| Compound | Symmetry | Case | Functional | Remark | Result |
|---|---|---|---|---|---|
| a-SiO2/a-InGaZnO4 stack | - | O atom (bonded to 1 Si at 1.58 Å and 1 In at 1.98 Å with an angle of 153°; 2.7 Å from the defect's centre; 1.2 Å into the amorphous SiO2 from the interface) at an O vacancy (charge 0; 1.3 Å into the amorphous InGaZnO4 from the interface) in a stack | PBEsol ΔSCF on HSE06 geometries | atoms' shifts narrowly missed their lab check; one small model of the interface; includes a wider rearrangement of the stack; includes this model's interface dipole | core-level O 1s binding-energy shift (relative to the mean line inside the amorphous InGaZnO4 without the defect) 0.02 eV; initial-state part of the O 1s shift (relative to the mean line inside the amorphous InGaZnO4 without the defect) -1.00 eV; final-state (screening) part of the O 1s shift (relative to the mean line inside the amorphous InGaZnO4 without the defect) 1.02 eV |
| PtAl2 | Fm-3m | N interstitial defect, ground-state configuration, N adjacent to 4 Al and 1 Pt | DFT-r2SCAN | - | shortest N-Al distance 2.00 Å; shortest N-Pt distance 2.06 Å; distance of N from the nearest ideal Pt site 1.47 Å |
| ZrCo3B2 | P6/mmm | cell and coordinates from the r²SCAN meta-GGA | PBEsol + Boltzmann transport with a constant relaxation time | the same calculation in r2SCAN missed its lab check on Hall coefficients for a constant mean free path; the lattice has imaginary phonons at 295 K in one or more functionals; the mean Hall coefficient's sign depends on the scattering that is assumed; so anisotropic that a polycrystal's value can lie far from the mean | ordinary weak-field Hall coefficient at 295 K (negative if electron-like) (field along a) 1.11 ×10⁻¹⁰ m³/C; ordinary weak-field Hall coefficient at 295 K (negative if electron-like) (field along c) -4.42 ×10⁻¹⁰ m³/C; ordinary weak-field Hall coefficient at 295 K (negative if electron-like) (averaged over directions) -0.733 ×10⁻¹⁰ m³/C |
| t-phase Hf0.5Zr0.5O2 (P42/nmc) with 6.25% Sr (cation-site basis) and 3.12% compensating O vacancies (O-site basis) | - | lattice-matched to the polar phase's (111) plane under -2% biaxial strain, own minimum-energy orientation, cation disorder from a single Hf15Zr15Sr2O62 SQS | DFT (LDA) | not checked against measurements; the tetragonal cell is distorted, and is tetragonal only on average | shortest edge of the pseudocubic cell 5.038 Å; middle edge of the pseudocubic cell 5.052 Å; longest edge of the pseudocubic cell 5.116 Å |
| tetragonal GeO2 | - | vacant Ge site, charge 0, spin 1, about Cs symmetry, nucleus: O with 3 Ge at 1.85 to 1.94 Å, 3.7 Å from the atom with the most spin, mean of 2 alike | r2SCAN on HSE06 geometries | a lower, rearranged state exists; the state is in doubt; the ground state is unsure; in a test radical the isotropic part was over 25% off the all-electron value | isotropic ¹⁷O hyperfine coupling a -2.57 MHz; axial ¹⁷O hyperfine coupling b (A∥ = a + 2b) -1.51 MHz |
| 4H-SiC | - | Zn interstitial defect | r2SCAN with HSE06 band edges | a lower state may be missing | zero phonon line (hole capture at charge 0) 2.56 eV; relaxation energy (hole capture at charge 0) 0.99 eV; emission width at 300 K (hole capture at charge 0) 0.61 eV |
| HfZrO4 | Pc | Sr-for-Hf substitution, ferroelectric orthorhombic phase with alternating (001) planes of Hf and Zr, q = -2 | DFT-r2SCAN | such values missed their lab check | initial-state O 1s binding-energy shift from the perfect crystal (one atom 2.5 Å from the defect's centre, the highest in value of 3 sorts there) -0.54 eV; initial-state O 1s binding-energy shift from the perfect crystal (one atom 3.1 Å from the defect's centre) -0.20 eV; initial-state O 1s binding-energy shift from the perfect crystal (one atom 3.5 Å from the defect's centre) -0.31 eV |
| gaseous Mo(CH3O)Cl3 | - | - | PW6B95-D3(BJ)//ωB97X-D3(BJ) | the singlet is spin-contaminated, so the true gap may be twice this | energy of the singlet relative to the triplet 32.7 kJ/mol |